First-principles data

Calculations on t-phase Hf0.5Zr0.5O2 (P42/nmc) with 6.25% Al (cation-site basis) and 1.56% compensating O vacancies (O-site basis) (Hf15Zr15Al2O63 SQS supercell, one configuration, matched to the polar phase's (111) plane at -3% biaxial strain, own lowest-energy orientation) with DFT-LDA (remark: the same calculation in r2SCAN+rVV10 missed its lab check; the tetragonal cell is distorted, and is tetragonal only on average) yield an energy relative to the antipolar Pbca film of -49.0 meV per formula unit.